{"compound": "cubic Y2O3", "space_group": "Ia-3, No. 206", "system": "silicon-hydrogen pair (Si_{Y}–H_{i}), charge +2, C1 symmetry, atom: the defect's Si, with 4 O as neighbours", "method": "r²SCAN", "largest eigenvalue of the on-site force-constant matrix (all other atoms held fixed) [eV/Å²]": 37.3, "self-force constant along the middle principal axis with the rest of the lattice frozen [eV/Å²]": 35.6, "lowest eigenvalue of the single-atom Hessian (all other atoms frozen) [eV/Å²]": 32.0}
{"compound": "HfO2", "space_group": "Pca21", "system": "Mg on Hf's site next to interstitial H, charge -1, C1 symmetry, atom: the defect's H, with 1 O and 1 Hf as neighbours", "method": "r²SCAN", "largest eigenvalue of the on-site force-constant matrix (all other atoms held fixed) [eV/Å²]": 46.6, "self-force constant along the middle principal axis with the rest of the lattice frozen [eV/Å²]": 2.83, "lowest eigenvalue of the single-atom Hessian (all other atoms frozen) [eV/Å²]": 1.60, "harmonic zero-point energy difference (H minus D) [meV]": 90}
{"compound": "wurtzite ZnO", "space_group": "P63mc", "system": "Na on Zn's site next to S on O's site, charge +3, C1 but nearly Cs symmetry, atom: the defect's S, with 2 O, 1 Zn and 1 Na as neighbours", "method": "r²SCAN", "remark": "further local modes may be missing", "largest eigenvalue of the on-site force-constant matrix (all other atoms held fixed) [eV/Å²]": 29.1, "self-force constant along the middle principal axis with the rest of the lattice frozen [eV/Å²]": 25.7, "lowest eigenvalue of the single-atom Hessian (all other atoms frozen) [eV/Å²]": 11.1}
{"compound": "HfSiO4", "space_group": "I41/amd, No. 141", "system": "nitrogen-silicon pair (N_{O}–Si_{Hf}), charge 0, Cs symmetry, atom: the defect's N, with 2 Si and 1 Hf as neighbours", "method": "r²SCAN", "remark": "may depend on the cell's size and k-points", "largest eigenvalue of the on-site force-constant matrix (all other atoms held fixed) [eV/Å²]": 31.0, "self-force constant along the middle principal axis with the rest of the lattice frozen [eV/Å²]": 9.15, "lowest eigenvalue of the single-atom Hessian (all other atoms frozen) [eV/Å²]": 8.79}
{"compound": "zinc-blende GaAs", "space_group": "F-43m", "system": "B on Ga's site next to a vacancy of As, charge +3, C3v symmetry, atom: the defect's B, with 3 As as neighbours", "method": "r²SCAN", "largest eigenvalue of the on-site force-constant matrix (all other atoms held fixed) [eV/Å²]": 14.2, "self-force constant along the middle principal axis with the rest of the lattice frozen [eV/Å²]": 14.2, "lowest eigenvalue of the single-atom Hessian (all other atoms frozen) [eV/Å²]": 5.47}
{"compound": "Ge-I", "system": "arsenic-silicon pair (As_{Ge}–Si_{Ge}), at the measured lattice, charge +1, C3v symmetry, atom: the defect's Si, with 3 Ge and 1 As as neighbours", "method": "r²SCAN", "largest eigenvalue of the on-site force-constant matrix (all other atoms held fixed) [eV/Å²]": 12.7, "self-force constant along the middle principal axis with the rest of the lattice frozen [eV/Å²]": 12.7, "lowest eigenvalue of the single-atom Hessian (all other atoms frozen) [eV/Å²]": 10.5}
{"compound": "cubic GaSb", "system": "beryllium-hydrogen pair (Be_{Ga}–H_{i}), charge 0, C3v symmetry, atom: the defect's H, with 1 Be and 1 Sb as neighbours", "method": "r²SCAN", "largest eigenvalue of the on-site force-constant matrix (all other atoms held fixed) [eV/Å²]": 12.3, "harmonic zero-point energy difference (H minus D) [meV]": 41}
{"compound": "monoclinic ZrO2", "system": "hafnium-silicon pair (Hf_{Zr}–Si_{Zr}), charge 0, C1 symmetry, atom: the defect's Si, with 4 O as neighbours", "method": "r²SCAN", "remark": "the structure may be metastable in r2SCAN", "largest eigenvalue of the on-site force-constant matrix (all other atoms held fixed) [eV/Å²]": 41.3, "self-force constant along the middle principal axis with the rest of the lattice frozen [eV/Å²]": 39.3, "lowest eigenvalue of the single-atom Hessian (all other atoms frozen) [eV/Å²]": 27.0}
{"compound": "zinc-blende SiC", "system": "vacancy-hydrogen pair (V_{Si}–H_{i}), 3C polytype, charge -1, C3v symmetry, atom: the defect's H, with 1 C as neighbours", "method": "r²SCAN", "largest eigenvalue of the on-site force-constant matrix (all other atoms held fixed) [eV/Å²]": 31.1, "self-force constant along the middle principal axis with the rest of the lattice frozen [eV/Å²]": 3.44, "lowest eigenvalue of the single-atom Hessian (all other atoms frozen) [eV/Å²]": 3.40, "harmonic zero-point energy difference (H minus D) [meV]": 85}
{"compound": "2H-AlN", "system": "silicon-zirconium pair (Si_{Al}–Zr_{Al}), charge +1, C1 symmetry, atom: the defect's Si, with 4 N as neighbours", "method": "r²SCAN", "largest eigenvalue of the on-site force-constant matrix (all other atoms held fixed) [eV/Å²]": 35.1, "self-force constant along the middle principal axis with the rest of the lattice frozen [eV/Å²]": 31.6, "lowest eigenvalue of the single-atom Hessian (all other atoms frozen) [eV/Å²]": 29.1}
{"compound": "hexagonal La2O3", "system": "aluminum-hydrogen pair (Al_{La}–H_{i}), charge +1, C1 but nearly Cs symmetry, atom: the defect's H, with 1 O and 3 La as neighbours", "method": "r²SCAN", "largest eigenvalue of the on-site force-constant matrix (all other atoms held fixed) [eV/Å²]": 44.8, "self-force constant along the middle principal axis with the rest of the lattice frozen [eV/Å²]": 2.32, "lowest eigenvalue of the single-atom Hessian (all other atoms frozen) [eV/Å²]": 1.40, "harmonic zero-point energy difference (H minus D) [meV]": 86}
{"compound": "cubic BN", "system": "substitutional carbon on the boron site (C_{B}), charge -1, Cs symmetry, atom: the defect's C, with 3 N and 1 B as neighbours", "method": "r²SCAN", "largest eigenvalue of the on-site force-constant matrix (all other atoms held fixed) [eV/Å²]": 45.5, "self-force constant along the middle principal axis with the rest of the lattice frozen [eV/Å²]": 44.6, "lowest eigenvalue of the single-atom Hessian (all other atoms frozen) [eV/Å²]": 30.3}